Computed values

When the reaction Si-O + NH3 → Si-NH2 + H-O of one molecule with one Si-O bond in organosilicate glass (SiCOH) with one methyl group to three Si (modelled as Si30C10O55H30) (at one 1.61 Å bond picked as typical, with the attacked Si bonded to 4 O, and the leaving O to 2 Si at an angle of 132° to the bond) is calculated with rev-vdW-DF2 on r²SCAN+rVV10 geometries (remark: the same calculation in r2SCAN+rVV10 missed its lab check on reaction energies; the glass is a bond-switching model), the net reaction energy E_rxn (reference: molecule in vacuum and empty glass matrix, negative values favorable) is 0.83 eV.
We ran r2SCAN on an In atom (neighbours O at 2.09, 2.13, 2.16 and 2.20 Å; nearest metal Ga at 3.25 Å; 1.96 Å from the defect) with the most spin in its sphere at an O vacancy (charge +1; the missing O was bonded to 1 In and 2 Ga; nearest metals Ga at 1.8 Å, In at 2.0 Å, Ga at 2.5 Å, Ga at 3.4 Å and Ga at 3.5 Å) in amorphous In-Ga mixed oxide with a molar In-to-Ga ratio of 1:5 (remark: a learned potential made the glass) and found that its local s spin magnetization inside the PAW sphere is 0.121 electrons, its p component of the local spin magnetization in the PAW sphere is 0.061 electrons and its d-projected spin population within the atomic PAW sphere is 0.010 electrons.